DFT results

When Cr2 S6 Sn1 Tl2 [P-31m] is calculated with r2SCAN, the ΔEf is -0.78 eV atom⁻¹.

When Au4 Mn2 Pd3 [C2/m] is calculated with r2SCAN, the ΔEf is -0.33 eV atom⁻¹.

When Ag3 Mg2 [C2/m] is calculated with r2SCAN, the ΔEf is -0.16 eV atom⁻¹.

We ran r2SCAN on ZrPtSb [Pnma] and found that its ΔEf is -0.83 eV atom⁻¹.